First-principles data

compound  symmetry  case  theory  result
BaSi2  P6/mmm  (11-20) facet, 10.3 Å slab  PW91  electronic density of states near the Fermi level (within about 0.2 eV) 0.316 states/eV per atom
ordered EuSe0.25S0.75  Pm-3m  -  DFT-PBEsol  magnetic moment per atom 3.46 μB per atom